Calculations on B at a vacancy trap on the Si sublattice of tetragonal MoSi2 (space group I4/mmm) (B adjacent to 5 Si and 5 Mo, including the cost of creating the vacancy, alpha-rhombohedral boron as B source, elemental reservoir for the removed Si) with r2SCAN (remark: not checked against measurements; vacancy energies converge slowly with the cell's size in this crystal) yield a solution energy E_sol excluding zero-point energy of 1.64 eV. Calculations on SiClF3* on Si-terminated tetragonal WSi2(112) with F* preadsorbed at 9.6 nm⁻² (in-plane cell area 1.24 nm²) with rev-vdW-DF2 (remark: the surface itself rearranges; may include a further rebuilding of the surface) yield a total net Bader charge summed over the adsorbate atoms of 0.00 e, an adsorption-induced work function change of -0.13 eV and a highest unscaled harmonic adsorbate frequency ω_max of 971 cm⁻¹.